Q: What does hybrid DFT (HSE06) give for manganese at the zirconium position in monoclinic zirconia (P2₁/c) (charge 0, spin 3/2, about C1 symmetry, nucleus: Zr with 7 O at 2.06 to 2.28 Å, 3.3 Å from the atom with the most spin) (remark: hardly checked against measurements for such a metal; the isotropic part lacks core polarization)?
A: The ⁹¹Zr dipolar hyperfine term T (A∥ = a_iso + 2T) is -0.46 MHz.